Simulation summary

compound	symmetry	method	result
CdMgCaSb2	Cm	DFT-LDA	hole mass (harmonic mean over directions) 0.170 m_e; energy of mixing from CaMg2Sb2 and CaCd2Sb2 in the P-3m1 structure -11.91 meV/atom
AuPd2Hf	Fmmm	DFT (PBEsol)	volume 16 Å³/atom